Computed values

crystal, case, functional, remark, O 1s BE shift (initial state only) vs. mean O BE of the defect-free film [eV], initial-state ΔBE(O 1s) vs. the same atom without the defect [eV]
amorphous In-Ga-Zn-O (In:Ga:Zn = 2:1:3), "O atom (bonded to 1 In and 3 Zn; 3.65 Å from the defect) at interstitial H (charge -1; as H on metal; nearest metals Zn at 1.7 Å, In at 1.8 Å, Zn at 2.7 Å, Zn at 2.8 Å and Zn at 3.0 Å)", r2SCAN meta-GGA, "not checked against measurements; a learned potential made the glass; usually not the lowest form at this charge; includes a lasting rearrangement of the glass; without the cell's charged background, about 0.2 eV higher per unit of positive charge; with the core hole its sign may differ", 0.17, 0.01
amorphous In-Ga-Zn-O (In:Ga:Zn = 1:1:2), "O atom (bonded to 1 In, 1 Ga and 2 Zn; 2.93 Å from the defect) at an O vacancy with one H 2.1 Å away (charge -1; as H on metal; the missing O was bonded to 2 Ga and 1 Zn; the metals nearest to the vacant site are Ga at 1.4 Å, Ga at 1.4 Å, Zn at 2.1 Å, In at 3.1 Å and Zn at 3.1 Å)", r2SCAN meta-GGA, "not checked against measurements; a learned potential made the glass; metals trap two of the electrons, and in HSE06 such forms are almost never as stable as charge +1; without the cell's charged background, about 0.2 eV higher per unit of positive charge; with the core hole its sign may differ", -0.23, -0.49
amorphous In-Ga-Zn oxide (In:Ga:Zn = 1:3:2), "O atom (bonded to 1 In and 2 Ga; 2.55 Å from the defect) at an O vacancy with one H 2.1 Å away (charge -1; as H on metal; the missing O was bonded to 1 In, 1 Ga and 1 Zn; the metals nearest to the vacant site are Zn at 1.5 Å, Ga at 1.6 Å, In at 2.4 Å, Ga at 3.1 Å and Zn at 3.3 Å)", r2SCAN meta-GGA, "not checked against measurements; a learned potential made the glass; the structure isn't a minimum in HSE06; metals trap two of the electrons, and in HSE06 such forms are almost never as stable as charge +1; without the cell's charged background, about 0.2 eV higher per unit of positive charge; with the core hole its sign may differ", 0.61, 0.34
amorphous In-Ga-Zn-O (In:Ga:Zn = 1:2:1), "O atom (bonded to 1 In, 2 Ga and 1 Zn; 3.19 Å from the defect) at an O vacancy with one H 3.9 Å away (charge -1; as H on metal; the missing O was bonded to 1 In, 2 Ga and 1 Zn; the metals nearest to the vacant site are Ga at 1.8 Å, In at 2.0 Å, In at 2.2 Å, Zn at 2.5 Å and In at 3.2 Å)", r2SCAN meta-GGA, "not checked against measurements; a learned potential made the glass; the structure isn't a minimum in HSE06; metals trap two of the electrons, and in HSE06 such forms are almost never as stable as charge +1; without the cell's charged background, about 0.2 eV higher per unit of positive charge; with the core hole its sign may differ", 0.26, 0.04
amorphous In-Ga-Zn-O (In:Ga:Zn = 2:3:1), "O atom (bonded to 2 In, 1 Ga and 1 Zn; 3.04 Å from the defect) at an O vacancy holding one H (charge -1; as H on metal; the missing O was bonded to 2 In, 1 Ga and 1 Zn; nearest metals In at 1.7 Å, Zn at 2.2 Å, Ga at 2.3 Å, In at 3.1 Å and Ga at 3.4 Å)", r2SCAN meta-GGA, "not checked against measurements; a learned potential made the glass; it may ionize in a larger cell; metals trap two of the electrons, and in HSE06 such forms are almost never as stable as charge +1; without the cell's charged background, about 0.2 eV higher per unit of positive charge; with the core hole its sign may differ", -0.04, 0.10
amorphous In-Ga-O with In:Ga = 1:5, "O atom (bonded to 2 In and 1 Ga; 2.92 Å from the defect) at an O vacancy holding one H (charge +1; as H on metal; the missing O was bonded to 1 In and 2 Ga; nearest metals Ga at 1.7 Å, Ga at 1.8 Å, In at 2.6 Å, Ga at 3.3 Å and In at 3.7 Å)", r2SCAN meta-GGA, "not checked against measurements; a learned potential made the glass; without the cell's charged background, about 0.2 eV higher per unit of positive charge; with the core hole its sign may differ", -0.44, 0.01
amorphous In-Ga-Zn-O (In:Ga:Zn = 3:2:1), "O atom (bonded to 2 In and 2 Zn; 3.60 Å from the defect) at interstitial H (charge -1; as a hydroxyl; nearest metals Ga at 2.5 Å, In at 2.6 Å, Zn at 2.6 Å, Zn at 3.0 Å and In at 3.1 Å)", r2SCAN meta-GGA, "not checked against measurements; a learned potential made the glass; it may ionize in a larger cell; metals trap two of the electrons, and in HSE06 such forms are almost never as stable as charge +1; includes a lasting rearrangement of the glass; without the cell's charged background, about 0.2 eV higher per unit of positive charge; with the core hole its sign may differ", 0.00, 0.00
amorphous In-Ga-Zn-O (In:Ga:Zn = 1:4:1), "O atom (bonded to 2 In, 1 Ga and 1 Zn; 3.31 Å from the defect) at an O vacancy (charge +2; the missing O was bonded to 2 Ga and 1 Zn; nearest metals Ga at 1.9 Å, Zn at 2.1 Å, Ga at 2.6 Å, Ga at 3.4 Å and Ga at 3.4 Å)", r2SCAN meta-GGA, "not checked against measurements; a learned potential made the glass; includes a lasting rearrangement of the glass; without the cell's charged background, about 0.2 eV higher per unit of positive charge; with the core hole its sign may differ", -0.04, -0.07
amorphous In-Ga-Zn-O (In:Ga:Zn = 10:1:1), "O atom (bonded to 3 In and 1 Zn; to 4 In without the defect; 3.05 Å from the defect) at an O vacancy holding one H (charge -1; as H on metal; the missing O was bonded to 4 In; nearest metals In at 2.0 Å, In at 2.4 Å, Zn at 2.6 Å, In at 2.8 Å and In at 2.8 Å)", r2SCAN meta-GGA, "not checked against measurements; a learned potential made the glass; it may ionize in a larger cell; metals trap two of the electrons, and in HSE06 such forms are almost never as stable as charge +1; includes a lasting rearrangement of the glass; without the cell's charged background, about 0.2 eV higher per unit of positive charge; with the core hole its sign may differ", -0.30, 0.18
amorphous In-Zn oxide (In:Zn = 1:2), "O atom (bonded to 2 In and 2 Zn; 2.67 Å from the defect) at an O vacancy (charge 0; the missing O was bonded to 4 Zn; nearest metals Zn at 1.6 Å, Zn at 1.7 Å, Zn at 1.8 Å, Zn at 2.4 Å and Zn at 3.4 Å)", r2SCAN meta-GGA, not checked against measurements; a learned potential made the glass; with the core hole its sign may differ, 0.06, 0.03
amorphous Ga-Zn-O with Ga:Zn = 5:1, "O atom (bonded to 3 Ga; 2.64 Å from the defect) at an O vacancy holding one H (charge +1; as H on metal; the missing O was bonded to 3 Ga; nearest metals Ga at 1.7 Å, Ga at 1.8 Å, Ga at 2.6 Å, Ga at 3.3 Å and Ga at 3.4 Å)", r2SCAN meta-GGA, "not checked against measurements; a learned potential made the glass; includes a lasting rearrangement of the glass; without the cell's charged background, about 0.2 eV higher per unit of positive charge; with the core hole its sign may differ", 0.33, 0.32
amorphous Ga2O3, "O atom (bonded to 3 Ga; 3.39 Å from the defect) at interstitial H (charge -1; as a hydroxyl; nearest metals Ga at 2.4 Å, Ga at 2.5 Å, Ga at 2.7 Å, Ga at 2.7 Å and Ga at 2.8 Å)", r2SCAN meta-GGA, "not checked against measurements; a learned potential made the glass; metals trap two of the electrons; without the cell's charged background, about 0.2 eV higher per unit of positive charge; with the core hole its sign may differ", -0.13, 0.04
amorphous In-Zn oxide (In:Zn = 1:3), "O atom (bonded to 1 In and 3 Zn; to 1 In and 4 Zn without the defect; 3.40 Å from the defect) at an O vacancy with one H 3.7 Å away (charge -1; as H on metal; the missing O was bonded to 4 Zn; the metals nearest to the vacant site are Zn at 1.3 Å, Zn at 1.7 Å, Zn at 1.7 Å, Zn at 2.8 Å and In at 3.3 Å)", r2SCAN meta-GGA, "not checked against measurements; a learned potential made the glass; it may ionize in a larger cell; metals trap two of the electrons, and in HSE06 such forms are almost never as stable as charge +1; includes a lasting rearrangement of the glass; without the cell's charged background, about 0.2 eV higher per unit of positive charge; with the core hole its sign may differ", -0.10, -0.45
amorphous In-Ga-Zn-O (In:Ga:Zn = 4:1:1), "O atom (bonded to 3 In; 2.82 Å from the defect) at interstitial H (charge -1; as a hydroxyl; nearest metals In at 2.5 Å, In at 2.5 Å, Zn at 2.5 Å, In at 2.8 Å and In at 3.0 Å)", r2SCAN meta-GGA, "not checked against measurements; a learned potential made the glass; metals trap two of the electrons, and in HSE06 such forms are almost never as stable as charge +1; includes a lasting rearrangement of the glass; without the cell's charged background, about 0.2 eV higher per unit of positive charge; with the core hole its sign may differ", -0.64, 0.17
amorphous In2O3, "O atom (neighbours In at 2.08 Å (which has 5 O), In at 2.16 Å (6 O), In at 2.20 Å (4 O), In at 2.24 Å (5 O); 2.52 Å from the defect) at interstitial H (charge -1; as H on metal; nearest metals In at 1.9 Å, In at 2.0 Å, In at 2.9 Å, In at 3.3 Å and In at 3.4 Å)", r2SCAN meta-GGA, "not checked against measurements; a learned potential made the glass; the structure isn't a minimum in HSE06; usually not the lowest form at this charge; without the cell's charged background, about 0.2 eV higher per unit of positive charge; with the core hole its sign may differ", 0.16, -0.57
amorphous Ga-Zn-O with Ga:Zn = 1:1, "O atom (bonded to 1 Ga and 2 Zn; to 2 Ga and 2 Zn without the defect; 3.22 Å from the defect) at an O vacancy holding two H (charge +2; as one H on metal and a hydroxyl; the missing O was bonded to 1 Ga and 2 Zn; nearest metals Ga at 1.7 Å, Zn at 2.1 Å, Zn at 2.1 Å, Zn at 2.9 Å and Zn at 3.8 Å)", r2SCAN meta-GGA, "not checked against measurements; a learned potential made the glass; without the cell's charged background, about 0.2 eV higher per unit of positive charge; with the core hole its sign may differ", 0.16, 0.29